## gas-phase dissociation MgCl(OtBu) → Mg(OtBu) + Cl
PBE0-D3(BJ)//ωB97X-D3(BJ) results
remark: not checked against measurements
BDE(0 K): 4.65 eV

## gas-phase dissociation Mo(iPrCp) → Mo + iPrCp
ωB97M-V//ωB97X-D3(BJ) results
remark: not checked against measurements
BDE(0 K): 2.28 eV

## gas-phase dissociation CdMe → Cd + CH3
r2SCAN-D4//ωB97X-D3(BJ) results
remark: not checked against measurements
BDE(0 K): 0.43 eV

## the gas-phase dissociation Ga(tBu) → Ga + tBu
CCSD(T)//ωB97X-D3(BJ) results
remark: not checked against measurements
BDE(0 K): 2.23 eV